Computed values

Calculations on a slab model of the monoclinic ZrO₂ (-111) surface (P21/c, free-standing, 6 cation layers) (bare, defects per 44 Å²: 2 Dy on Zr and 1 V_O, dopant position: cation layer 2 (surface = 1)) with r2SCAN on r2SCAN+rVV10 geometries (remark: the same calculation in r2SCAN+rVV10 missed its lab check; includes a move of the O vacancy to the surface) yield an E(Dy at site) − E(Dy at mid-film), negative if favorable of -0.504 eV per Dy.
Calculations on cleavage through a sheet of Re on Rh sites in the (111) plane of Rh (Fm-3m, no. 225) (4.0 Re atoms/nm² (1 per 4 primitive surface cells), charge-neutral supercell, cleaved between atomic layers 2.19 Å apart) with r2SCAN (remark: this method missed its lab check; r2SCAN probably overstates the clean faces' magnetism) yield a change in relaxed ideal work of fracture per Re atom (energy at the new surface minus that in the bulk, negative if embrittling) of 0.52 eV and a relative change in relaxed cleavage energy compared with the pristine crystal of 7.3 %.